| Crystal | Symmetry | Method | Result |
|---|---|---|---|
| TlBa₂YO₅ | #36 | r2SCAN meta-GGA | electron DOS mass mde 0.39 m0; Nc at 300 K 6.2e+18 per cm³; CB1–CB2 separation 0.87 eV; hole mass 5.4 m0; effective hole mass for density of states calculations 4.6 m0; VB effective density of states at 300 K 2.5e+20 per cm³ |
| Sr₂SiF₈ | #12 | r2SCAN meta-GGA | electron DOS mass mde 0.58 m0; Nc at 300 K 1.1e+19 per cm³; CB1–CB2 separation 1.86 eV; hole mass 3.8 m0; effective hole mass for density of states calculations 12 m0; VB effective density of states at 300 K 9.8e+20 per cm³ |
| YCrGeO₅ | #55 | r2SCAN+U | electron DOS mass mde 1.5 m0; Nc at 300 K 4.5e+19 per cm³; energy separation to the next conduction band of the same spin 0.02 eV; hole mass 10 m0; effective hole mass for density of states calculations 11 m0; VB effective density of states at 300 K 8.7e+20 per cm³ |
| MgBe₂As₂ | #164 | r2SCAN meta-GGA | electron DOS mass mde 0.50 m0; Nc at 300 K 9e+18 per cm³; CB1–CB2 separation 4.68 eV; hole mass 0.59 m0; effective hole mass for density of states calculations 1.1 m0; VB effective density of states at 300 K 2.7e+19 per cm³ |
| BaNd2CuO5 | P4/mbm | r2SCAN meta-GGA | electron DOS mass mde 11 m0; Nc at 300 K 8.7e+20 per cm³; energy separation to the next conduction band of the same spin 0.00 eV; spin splitting between the conduction band edges 0.84 eV; hole mass 5.8 m0; effective hole mass for density of states calculations 7.7 m0 |
| NaTl₂AgI₄ | #10 | r2SCAN+rVV10 | electron DOS mass mde 0.72 m0; Nc at 300 K 1.5e+19 per cm³; CB1–CB2 separation 0.19 eV; hole mass 0.83 m0; effective hole mass for density of states calculations 2.5 m0; VB effective density of states at 300 K 9.7e+19 per cm³ |
| RbLiHgS₂ | #119 | r2SCAN+rVV10 | electron DOS mass mde 0.23 m0; Nc at 300 K 2.8e+18 per cm³; CB1–CB2 separation 2.46 eV; hole mass 0.82 m0; effective hole mass for density of states calculations 1.1 m0; VB effective density of states at 300 K 2.9e+19 per cm³ |
| Na₂PaPo₃ | #12 | r2SCAN+rVV10 | electron DOS mass mde 15 m0; Nc at 300 K 1.4e+21 per cm³; energy separation to the next conduction band of the same spin 0.00 eV; effective hole mass for density of states calculations 30 m0; VB effective density of states at 300 K 4.1e+21 per cm³; energy separation to the next valence band of the same spin 0.76 eV |
| Fr₂AgSbI₆ | #225 | r2SCAN+rVV10 | electron DOS mass mde 0.51 m0; Nc at 300 K 9.3e+18 per cm³; CB1–CB2 separation 2.35 eV; hole mass 0.32 m0; effective hole mass for density of states calculations 0.94 m0; VB effective density of states at 300 K 2.3e+19 per cm³ |
| Th2N3H | P3m1 | r2SCAN meta-GGA | electron DOS mass mde 0.70 m0; Nc at 300 K 1.5e+19 per cm³; CB1–CB2 separation 1.31 eV; hole mass 1.0 m0; effective hole mass for density of states calculations 2.1 m0; VB effective density of states at 300 K 7.8e+19 per cm³ |
| Li₂Co(CO₃)₂·4H₂O | #15 | r2SCAN+U+rVV10 | electron DOS mass mde 31 m0; Nc at 300 K 4.3e+21 per cm³; energy separation to the next conduction band of the same spin 0.00 eV; hole mass 18 m0; effective hole mass for density of states calculations 12 m0; VB effective density of states at 300 K 1e+21 per cm³ |
| RbLaMo₂O₈ | #126 | r2SCAN meta-GGA | electron DOS mass mde 5.8 m0; Nc at 300 K 3.5e+20 per cm³; CB1–CB2 separation 0.00 eV; hole mass 2.8 m0; effective hole mass for density of states calculations 5.8 m0; VB effective density of states at 300 K 3.5e+20 per cm³ |